Calculated properties

Cl-adsorbed Al(110) (θ = 4.4 Cl/nm², initially adsorbate-free surface), reaction Cl(g) → Cl(surface), A = 0.90 nm² per surface cell
functional: RPBE//r2SCAN+rVV10
remark: r2SCAN+rVV10 missed its lab check
mean reaction energy (from zero up to this coverage): -3.35 eV

initially bare InP(110), after adsorbing 20.4 F per nm², reaction F(g) → F(surface), 1.47 nm² cell
functional: RPBE//r2SCAN+rVV10
remark: r2SCAN+rVV10 missed its lab check on metals; a rebuilt layer, which a real surface needn't reach
mean reaction energy (from zero up to this coverage): -3.99 eV

anatase TiO$_2$(101) after O-to-Cl exchange of 0.9 O atoms/nm² (2 Cl per O removed), starting from the clean surface, reaction O(surface) + 2 HCl(g) → 2 Cl(surface) + H2O(g), A = 1.16 nm² per surface cell
functional: r2SCAN+rVV10
remark: not checked against measurements
mean reaction energy (from zero up to this coverage): -1.03 eV

β-Si$_3$N$_4$(10$\bar{1}$0) after exchange of 1.5 N/nm² for Cl at a Cl:N ratio of 3:1, starting from the bare surface, reaction N(surface) + 3 HCl(g) → 3 Cl(surface) + NH3(g), A = 1.32 nm² per surface cell
functional: HSE06//r2SCAN+rVV10
remark: not checked against measurements; a rebuilt layer, which a real surface needn't reach
mean reaction energy (from zero up to this coverage): -5.41 eV
mean reaction energy (from 0.8 per nm² up to this coverage): -3.65 eV

N-adsorbed Cu(111) (θ = 6.1 N/nm², initially adsorbate-free surface), reaction 1/2 N2(g) → N(surface), A = 0.66 nm² per surface cell
functional: rev-vdW-DF2//r2SCAN+rVV10
remark: r2SCAN+rVV10 missed its lab check; a rebuilt layer, which a real surface needn't reach
mean reaction energy (from zero up to this coverage): 1.19 eV
mean reaction energy (from 4.6 per nm² up to this coverage): 1.34 eV

amorphous HfO$_2$ with 7.5 oxygen atoms per nm² of its clean surface exchanged for chlorine at 2 Cl per O, reaction O(surface) + 2 HCl(g) → 2 Cl(surface) + H2O(g), A = 1.20 nm² per surface cell
functional: HSE06//r2SCAN+rVV10
remark: not checked against measurements; a rebuilt layer, which a real surface needn't reach; one patch of a glass that a learned potential made; the slab may be too thin
mean reaction energy (from zero up to this coverage): -0.85 eV
mean reaction energy (from 5.0 per nm² up to this coverage): -0.25 eV

Si(111), with one H on each top Si atom, after replacing 5.2 H per nm² by F, reaction H(surface) + HF(g) → F(surface) + H2(g), 1.15 nm² cell
functional: RPBE//r2SCAN+rVV10
remark: r2SCAN+rVV10 missed its lab check on metals
mean reaction energy (from zero up to this coverage): -0.81 eV
mean reaction energy (from 2.6 per nm² up to this coverage): -0.79 eV

N-adsorbed Ir(111) (θ = 5.2 N/nm², initially adsorbate-free surface), reaction 1/2 N2(g) → N(surface), A = 0.76 nm² per surface cell
functional: rev-vdW-DF2//r2SCAN+rVV10
remark: r2SCAN+rVV10 missed its lab check
mean reaction energy (from zero up to this coverage): -0.11 eV
mean reaction energy (from 3.9 per nm² up to this coverage): 0.03 eV

HCl-adsorbed bixbyite In$_2$O$_3$(111) (5.1 HCl/nm², initially bare), reaction HCl(g) → HCl(surface, split or whole), A = 1.78 nm² per surface cell
functional: HSE06//r2SCAN+rVV10
remark: not checked against measurements; a rebuilt layer, which a real surface needn't reach
mean reaction energy (from zero up to this coverage): -1.50 eV
mean reaction energy (from 3.4 per nm² up to this coverage): -0.94 eV

MgO(111) pre-fluorinated to 13.1 bridging F/nm², with 2.2 O/nm² subsequently replaced at 2 F per O, reaction O(surface) + 2 HF(g) → 2 F(surface) + H2O(g), A = 0.92 nm² per surface cell
functional: HSE06//r2SCAN+rVV10
remark: not checked against measurements; a rebuilt layer, which a real surface needn't reach
mean reaction energy (from zero up to this coverage): -0.84 eV
mean reaction energy (from 1.1 per nm² up to this coverage): -1.50 eV

($\bar{1}$11) surface of monoclinic ZrO$_2$, bare at first, after ligand exchange of 5.3 O per nm² at a ratio of 2 F per O, reaction O(surface) + F2(g) → 2 F(surface) + 1/2 O2(g), A = 1.33 nm² per surface cell
functional: RPBE//r2SCAN+rVV10
remark: not checked against measurements
mean reaction energy (from zero up to this coverage): -4.51 eV

AlN (10$\bar{1}$0) surface, bare before adsorption, with 6.5 × 10¹⁴ Cl atoms/cm² adsorbed, reaction HCl(g) → Cl(surface) + 1/2 H2(g), A = 0.93 nm² per surface cell
functional: RPBE//r2SCAN+rVV10
remark: not checked against measurements; a rebuilt layer, which a real surface needn't reach
mean reaction energy (from zero up to this coverage): -0.98 eV

1L-MoS$_2$ after S → Cl exchange of 5.7 S per nm², reaction S(surface) + 1/2 Cl2(g) → Cl(surface) + 1/2 S2(g), A = 1.40 nm² per surface cell
functional: RPBE//r2SCAN+rVV10
remark: not checked against measurements; a rebuilt layer, which a real surface needn't reach
mean reaction energy (from zero up to this coverage): 1.53 eV

siloxane-bridged α-quartz SiO$_2$(0001) with 0.7 HBr/nm² adsorbed on the bare surface, reaction HBr(g) → HBr(surface, split or whole), A = 1.44 nm² per surface cell
functional: r2SCAN+rVV10
remark: not checked against measurements; a rebuilt layer, which a real surface needn't reach
mean reaction energy (from zero up to this coverage): -0.77 eV

initially bare Si0.5Ge0.5(100), with buckled dimers (p(2×2)), after adsorbing 9.8 F per nm², reaction HF(g) → F(surface) + 1/2 H2(g), 1.23 nm² cell
functional: rev-vdW-DF2//r2SCAN+rVV10
remark: r2SCAN+rVV10 missed its lab check on metals; a rebuilt layer, which a real surface needn't reach; one random arrangement of the alloy
mean reaction energy (from zero up to this coverage): -1.55 eV

4H-SiC(0001), with one H on each top Si atom, after adsorbing 24.4 O per nm², reaction H2O(g) → O(surface) + H2(g), A = 0.98 nm² per surface cell
functional: rev-vdW-DF2//r2SCAN+rVV10
remark: r2SCAN+rVV10 missed its lab check on metals; a rebuilt layer, which a real surface needn't reach; on the hexagonally stacked one of this polytype's two terraces
mean reaction energy (from zero up to this coverage): -1.15 eV